{"formula": "orthorhombic PdNiPtSi2", "sg": "Pmc21", "xc": "r2SCAN", "mean separation ⟨d⟩ between platinum and its 13 closest neighbors [Å]": 2.759}